Computed values

r²SCAN+rVV10 run on Y4Sb2AsSe (space group P2/m) finished: interband ε2 (3 eV) = 10, interband ε2 (5 eV) = 9.0
DFT (r2SCAN) run on Ba2Zn2Al (space group C2/m) finished: nearest neighbours (Zn–Al) = 2.61 Å, nearest neighbours (Ba–Zn) = 3.39 Å